Calculated properties

trigonal La₂O₃ (space group P3̄m1), A-type structure, in tension along [10-10], other stresses relaxed by r2SCAN -> minimum La–O distance at maximum stress among atoms that are neighbors in the unstrained crystal 2.32 Å, maximum La–O bond length at peak stress (bonds as defined in the unstrained crystal) 3.69 Å